DFT results

strontium niobium molybdenum oxide (Sr2NbMoO6) (P21/c, monoclinic) by r2SCAN+U -> largest spin moment within a sphere 1.64 μB, mean spin splitting in the top 1 eV of filled states 0.009 eV, mean spin splitting in the bottom 1 eV of empty states 0.013 eV, best other order less best altermagnet 0.6 meV per magnetic atom
Mn3Fe2Sb(PO4)6 (P1, triclinic) by r2SCAN+U -> largest spin moment within a sphere 3.46 μB